When cubic SrF$_{2}$ (111)/ML WS$_{2}$ is calculated with r2SCAN+rVV10 (remark: this method missed its lab check), the out-of-plane static dielectric constant of the film is 6.40.
We ran r²SCAN on MgCu$_{2}$/Ge (110) and found that its interface energy per unit area is 0.66 J/m2.
When cubic NaBr (110)/tetragonal K$_{2}$PdCl$_{4}$ (201) is calculated with r2SCAN+rVV10, the work of separation W$_{sep}$ is 0.23 J/m2, the minimum atom–atom distance between film and substrate is 2.77 angstrom and the potential step due to the interface dipole is 0.18 eV.
We ran r2SCAN+rVV10 with HSE06 band edges on tetragonal ZrSiS (001) on top of cubic Si (100) (remark: this method failed a lab check: a barrier's change between two metals on one substrate) and found that its φ$_{Bn}$ is 0.61 eV and its φ$_{Bp}$ is 0.51 eV.